crystal & symmetry & case & theory & calculated bandgap energy [eV] \\
\hline
trigonal ScPd$_2$In$_2$ & P$\bar{3}$m1 & - & HSE06 hybrid DFT & 0.00 \\
NaLiS2 & I-4m2 & - & DD-r²SCANH & 3.64 \\
monoclinic Ag$_{10}$Cu$_3$Au & Pm & - & GGA-PBEsol & 0.00 \\
orthorhombic BaRu$_2$Ge$_2$ (010) & Fddd & 13.1 Å thick & GGA-PBEsol & 0.00 \\